Computed values

PET-OMat-S (machine-learned potential) predicts that TiCoSi (P63mc) has a second-order elastic constant C44 of 68.35 GPa, a Poisson's ratio (Voigt–Reuss–Hill average) of 0.305, a longitudinal wave velocity of the polycrystalline aggregate of 6.718 km/s, a transverse acoustic velocity vT in polycrystalline form of 3.558 km/s and a Debye temperature ΘD from the average sound velocity of 499.9 K.
PET-MAD-S 1.6 (machine-learned potential) gives Si2TiZr2 (P4/mbm, No. 127) a second-order elastic constant C44 of 106.0 GPa, a Poisson's ratio (Voigt–Reuss–Hill average) of 0.207, a longitudinal wave velocity of the polycrystalline aggregate of 6.666 km/s, a transverse acoustic velocity vT in polycrystalline form of 4.050 km/s and a Debye temperature ΘD from the average sound velocity of 511.1 K.
PET-MAD-S 1.6 (machine-learned potential) gives In3IrPdTi3 (P-6, No. 174) a second-order elastic constant C44 of 64.16 GPa, a Poisson's ratio (Voigt–Reuss–Hill average) of 0.300, a longitudinal wave velocity of the polycrystalline aggregate of 4.613 km/s, a transverse acoustic velocity vT in polycrystalline form of 2.463 km/s and a Debye temperature ΘD from the average sound velocity of 313.2 K.
PET-OMat-S (machine-learned potential) predicts that W2Ir3Zn (P4/mmm) has a second-order elastic constant C44 of 152.3 GPa, a Poisson's ratio (Voigt–Reuss–Hill average) of 0.276, a longitudinal wave velocity of the polycrystalline aggregate of 4.883 km/s, a transverse acoustic velocity vT in polycrystalline form of 2.717 km/s and a Debye temperature ΘD from the average sound velocity of 366.4 K.
PET-OMat-S (machine-learned potential) predicts that Ti2ZrRh (P4/mmm) has a second-order elastic constant C44 of 61.02 GPa, a Poisson's ratio (Voigt–Reuss–Hill average) of 0.327, a longitudinal wave velocity of the polycrystalline aggregate of 5.173 km/s, a transverse acoustic velocity vT in polycrystalline form of 2.621 km/s and a Debye temperature ΘD from the average sound velocity of 337.9 K.
PET-OMat-S+D3(BJ) (machine-learned potential) predicts that O2SSc2 (P-3m1, No. 164) has a second-order elastic constant C44 of 91.18 GPa, a Poisson's ratio (Voigt–Reuss–Hill average) of 0.276, a longitudinal wave velocity of the polycrystalline aggregate of 7.963 km/s, a transverse acoustic velocity vT in polycrystalline form of 4.431 km/s and a Debye temperature ΘD from the average sound velocity of 618.3 K.
MACE-MPA-0 (machine-learned potential) gives As4CuHf2 (P-4m2, No. 115) a second-order elastic constant C44 of 70.73 GPa, a Poisson's ratio (Voigt–Reuss–Hill average) of 0.277, a longitudinal wave velocity of the polycrystalline aggregate of 4.707 km/s, a transverse acoustic velocity vT in polycrystalline form of 2.615 km/s and a Debye temperature ΘD from the average sound velocity of 328.4 K.
DFT-PBEsol predicts that Hg5ZnS2Te4 (P3m1) has a second-order elastic constant C44 of 12.76 GPa, a Poisson's ratio (Voigt–Reuss–Hill average) of 0.357, a longitudinal wave velocity of the polycrystalline aggregate of 2.971 km/s, a transverse acoustic velocity vT in polycrystalline form of 1.399 km/s and a Debye temperature ΘD from the average sound velocity of 150.6 K.
PET-OMat-S (machine-learned potential) predicts that NbNi2Si2 (I4/mmm, No. 139) has a second-order elastic constant C44 of 89.92 GPa, a Poisson's ratio (Voigt–Reuss–Hill average) of 0.322, a longitudinal wave velocity of the polycrystalline aggregate of 6.546 km/s, a transverse acoustic velocity vT in polycrystalline form of 3.355 km/s and a Debye temperature ΘD from the average sound velocity of 476.0 K.
PET-OMat-S (machine-learned potential) predicts that InTiAl2Sb4 (I-4) has a second-order elastic constant C44 of 19.28 GPa, a Poisson's ratio (Voigt–Reuss–Hill average) of 0.348, a longitudinal wave velocity of the polycrystalline aggregate of 3.844 km/s, a transverse acoustic velocity vT in polycrystalline form of 1.858 km/s and a Debye temperature ΘD from the average sound velocity of 195.3 K.
PET-OMat-S (machine-learned potential) predicts that As3In7P2Sb2 (R3m, No. 160) has a second-order elastic constant C44 of 19.71 GPa, a Poisson's ratio (Voigt–Reuss–Hill average) of 0.288, a HV (empirical estimate) of 3.375 GPa, a longitudinal wave velocity of the polycrystalline aggregate of 3.811 km/s, a transverse acoustic velocity vT in polycrystalline form of 2.080 km/s and a Debye temperature ΘD from the average sound velocity of 220.7 K.
PET-OMat-S (machine-learned potential) gives Ru3Si2W (P4/mmm, No. 123) a second-order elastic constant C44 of 114.4 GPa, a Poisson's ratio (Voigt–Reuss–Hill average) of 0.296, a longitudinal wave velocity of the polycrystalline aggregate of 6.189 km/s, a transverse acoustic velocity vT in polycrystalline form of 3.329 km/s and a Debye temperature ΘD from the average sound velocity of 466.4 K.